DFT results

At the r²SCAN+rVV10 level, a free-standing (001) film of 3 cation layers cut from tetragonal (P42/nmc) Hf0.5Zr0.5O2 (indexed on a 3.6 × 3.6 × 5.2 Å cell, Hf and Zr in alternate planes, bare) (remark: this method missed its lab check) shows a cation interlayer relaxation Δd_1,2 vs. bulk (counted from the surface inward, top and bottom averaged) of 2.2 %.

At the r²SCAN+rVV10 level, an unsupported (001) nanosheet comprising 6 cationic layers of m-HfO2 (P21/c) (surface loading of 2 H2O for every 26 Å² of each face) (remark: not checked against measurements) shows a cation interlayer relaxation Δd_1,2 vs. bulk (counted from the surface inward, top and bottom averaged) of 1.0 %, a cation interlayer relaxation Δd_2,3 vs. bulk (counted from the surface inward, top and bottom averaged) of 0.0 % and a cation interlayer relaxation Δd_3,4 vs. bulk (counted from the surface inward, top and bottom averaged) of 0.1 %.

At the r²SCAN+rVV10 level, an unsupported c-ZrO2(111) film (P-43m, 5 cation layers) (at -1.5% biaxial strain, bare, held to its symmetry) (remark: this method missed its lab check; keeps its phase only while its symmetry is held) shows a Δd_1,2/d_bulk (cation layers counted from the positive-polarization face) of -1.8 %, a Δd_2,3/d_bulk (cation layers counted from the positive-polarization face) of -0.1 %, a Δd_3,4/d_bulk (cation layers counted from the positive-polarization face) of 0.0 % and a Δd_4,5/d_bulk (cation layers counted from the positive-polarization face) of -1.8 %.